Calculated properties

Within revPBE, IrSi3 (iridium silicide) (#186) is found to have an E_form of 0.09 eV/atom.

Pd(IO3)2 (#61) was studied in optB88-vdW, where its E_form equals -0.41 eV/atom.